DFT results

Calculations on thermal ALD of molybdenum films on Mo(110) from MoO₂F₂, with CH₃CH(CH₃)OH as the second reactant (doses: 10 Pa for 2 s then 100 Pa for 10 s, with 5 s purges) with a mean-field microkinetic model on RPBE//rev-vdW-DF2 (worse than guessing on published processes) (remark: this model missed its lab check; saturation is unsure, as dense layers rebuild the surface; no growth of Mo; that may be false, as this functional puts deposition too far uphill) yield a net Mo gain per ALD cycle at a substrate temperature of 100 °C of 0.00 atoms/nm², a net Mo gain per ALD cycle at a substrate temperature of 200 °C of 0.00 atoms/nm², a net Mo gain per ALD cycle at a substrate temperature of 300 °C of 0.00 atoms/nm² and a net Mo gain per ALD cycle at a substrate temperature of 400 °C of 0.00 atoms/nm².
Calculations on thermal ALD of Mo3Si on Si-terminated Mo3Si(110) from MoF5, then SiH2Cl2 (doses: 10 Pa for 2 s then 100 Pa for 10 s, with 5 s purges) with a mean-field microkinetic model on RPBE//rev-vdW-DF2 (worse than guessing on published processes) (remark: this model missed its lab check; growth from the precursor alone may be false; some by-products' volatility is assumed; saturation is unsure, as dense layers rebuild the surface; self-limited growth, off the film's composition; the amount may depend on the film's assumed reach) yield a net Mo gain per ALD cycle at a substrate temperature of 200 °C of 2.0 atoms/nm², a net Si gain per ALD cycle at a substrate temperature of 200 °C of 4.1 atoms/nm², a net Mo gain per ALD cycle at a substrate temperature of 300 °C of 5.9 atoms/nm², a net Si gain per ALD cycle at a substrate temperature of 300 °C of 12 atoms/nm², a net Mo gain per ALD cycle at a substrate temperature of 400 °C of 4.9 atoms/nm² and a net Si gain per ALD cycle at a substrate temperature of 400 °C of 9.8 atoms/nm².